{"formula": "NiSe (nickel monoselenide)", "case": "(0001)-oriented film, around 8 Å in thickness", "xc": "r2SCAN", "work function φ [eV]": 4.81}
{"formula": "Mg3YCu3", "case": "(0001)-oriented film, ca. 9 Å thick, in the ordered crystal's own setting, outermost Mg sites occupied by Zn", "xc": "r2SCAN", "work function φ [eV]": 3.86}
{"formula": "tetragonal NdRu2Ge2(100)", "sg": "I4/mmm, #139", "case": "d_slab = 6.3 Å", "xc": "r2SCAN+rVV10", "work function φ [eV]": 4.28}
{"formula": "monoclinic Sc3Au2Ga4(001)", "sg": "C2/m, #12", "case": "d_slab = 21.9 Å", "xc": "SG4", "work function φ [eV]": 3.97}